Computed values

When TiHf2S4Se2 in P-3m1 is calculated with r2SCAN+D3(BJ)+SOC, the computed highest occupied to lowest unoccupied eigenvalue gap is 0.122 eV.

We ran r2SCAN on MoCrY2CSi2 in Cm and found that its a is 10.80 Å, its length of lattice vector b is 3.769 Å, its lattice constant c is 7.062 Å, its density is 5.590 g/cm^3, its mean nearest-neighbour distance is 2.264 Å and its ∠(a, c) of the conventional cell is 125.5 °.

When oxygen-site germanium (4-fold site) in barium zirconate (BaZrO3) in I4/mcm (1 out of 24) is calculated with r2SCAN, the cell spin magnetic moment is 2 μB and the largest local spin magnetic moment μ_spin is 0.700 μB.

When L12 TiPt3 in Pm-3m is calculated with vdW-DF-cx, the N(E) within ~0.4 eV of E_F is 0.762 states/eV per atom.

We ran LDA on the (110) surface plane of MnPtCuAl intermetallic in F-43m (10.6 Å slab) and found that its work function Φ is 4.9 eV.

When the (110) surface of Ca4Au5In in P4/mmm (10.1 Å film) is calculated with PET-MAD-S 1.6 (machine-learned potential), the surface energy σ is 0.6 J m-2.

When the (110) surface plane of ordered Ga0.5Al0.5Bi in I-42d (4.5 Å slab) is calculated with LDA (remark: doubtful: it includes the strain energy of another functional's geometry), the surface energy σ is 0.5 J m-2.

We ran HISS on the neutral tellurium vacancy (site 3 of 3) in SnPb6Se4Te3 in Cm (42-atom supercell) and found that its computed largest gap near E_F is 0.383 eV and its computed highest occupied to lowest unoccupied eigenvalue gap is 0.383 eV.

We ran PBEsol on ZnCd3Sn4As6Sb2 in P1 and found that its excess enthalpy over a mechanical mixture of C2 Cd2Sn2As3Sb and C2 Zn2Sn2As3Sb is 5.109 meV/atom.

We ran PET-OMAD-S (machine-learned potential) on VRuAg2 intermetallic in P4/nmm and found that its lowest ω_opt(Γ) (< 0 if imaginary) is 57.05 cm-1.

We ran r2SCAN+D3(BJ) on an isolated sheet of TaMoS4 (tantalum molybdenum sulfide) in Pmma (2 monolayers) and found that its energy of cleavage is 0.5 J m-2.

We ran r2SCAN+SOC on ordered ZrSe0.5Te1.5 in P-3m1 (remark: doubtful: it includes the strain energy of another functional's geometry) and found that its formation energy is -1.2 eV atom⁻¹.

We ran r2SCAN+rVV10 on cobalt-site iridium (site 4 of 5) in Co5Pt7 intermetallic in Cm (1 out of 15) (remark: doubtful: it includes the strain energy of another functional's geometry) and found that its ΔE_sub is 0.4 eV.

When MgCu6Zn6 intermetallic in P6/mmm is calculated with PBEsol (remark: without LO-TO splitting), the highest phonon wavenumber at q = 0 (without LO–TO splitting) is 316 cm-1.

When the (010) surface of Pb3Sn2S2Te3 in Cm (8.7 Å film) is calculated with HISS+SOC, the ionisation energy is 4.9 eV.

We ran PBEsol on the (10-10) surface plane of BaTlSb (barium thallium antimonide) in P6_3mc (12.6 Å slab) and found that its surface energy σ is 0.7 J m-2.

We ran HSE06 on the neutral niobium vacancy (site 2 of 2) in YLuNb2O8 (yttrium lutetium niobium oxide) in P2 (pure-element reservoirs, 24-atom supercell) (remark: doubtful: it includes the strain energy of another functional's geometry) and found that its defect formation energy is 18.0 eV.

When iodine-site tin (site 3 of 4) in PdBaI4O12 in P1 (doped with 8.33% tin) is calculated with PBEsol, the cell spin magnetic moment is 0.999 μB and the largest local spin magnetic moment μ_spin is 0.370 μB.

We ran PBEsol on the (100) surface plane of RuRh4Pt4 intermetallic in I4/mmm (12.2 Å slab) and found that its N(E) within ~0.2 eV of E_F is 1.528 states/eV per atom.

We ran PBEsol on the neutral tantalum vacancy in TiTaGe (titanium tantalum germanide) in I4/mmm (pure-element reservoirs, 30-atom supercell) and found that its defect formation energy is 1.4 eV.

When Ti3Pt2Zn intermetallic in Pmma is calculated with optB86b-vdW, the N(E) within ~0.4 eV of E_F is 0.966 states/eV per atom.

When the neutral yttrium vacancy (next to 3 P and 2 Se) in Y8P4Se3 in C2/m (30-atom supercell) is calculated with r2SCAN, the mean outward displacement of first-shell atoms from the defect site is 0.015 Å and the maximum host-atom displacement is 0.083 Å.

We ran GAM on SrMoF6 in R-3 and found that its spin polarisation near the Fermi level is 100 % and its largest local spin magnetic moment μ_spin is 1.769 μB.

When the (100) surface of IrAl3 in P42/mnm (13.1 Å film) is calculated with r2SCAN+D3(BJ), the work function Φ is 4.4 eV.

We ran HSE06 on O substituting for N (site 3 of 3) in Ga2NAs in Pm (1 in 6) and found that its N(E) within ~0.4 eV of E_F is 0.115 states/eV per atom.

When a (001)-oriented film of CaRhSn2 intermetallic (around 15 angstroms thick, outermost tin swapped out for gallium) is calculated with HSE06, the computed band-gap energy is 0.0 eV.

When the (100) surface plane of Ga2Sn2Bi intermetallic in I4/mmm (7.7 Å slab) is calculated with WC (remark: doubtful), the N(E) within ~0.2 eV of E_F is 0.370 states/eV per atom.

When GeSi13 in Imm2 is calculated with r2SCAN, the a is 3.863 Å, the length of lattice vector b is 27.01 Å and the lattice constant c is 5.454 Å.

When the neutral tellurium self-interstitial in ordered ZnSe0.6Te0.4 in R3m (pure-element reservoirs, 40-atom supercell) is calculated with HSE06 (remark: doubtful: it includes the strain energy of another functional's geometry), the defect formation energy is 3.1 eV.

We ran r2SCAN on La6PS5 in C2/m and found that its a is 7.252 Å, its length of lattice vector b is 12.57 Å, its lattice constant c is 7.241 Å, its density is 5.468 g/cm^3, its mean nearest-neighbour distance is 2.943 Å and its ∠(a, c) of the conventional cell is 109.5 °.

We ran LDA on platinum-site rhodium in A15 PtNb3 (1 out of 8) (remark: doubtful: it includes the strain energy of another functional's geometry) and found that its ΔE_sub is 0.6 eV.

We ran HSE06 on neutral antisite ytterbium on the manganese sublattice in Yb2MnS4 (ytterbium manganese sulfide) in Fd-3m (28-atom supercell) (remark: 4f moments left out) and found that its cell spin magnetic moment is 14.98 μB and its largest local spin magnetic moment μ_spin is 4.360 μB.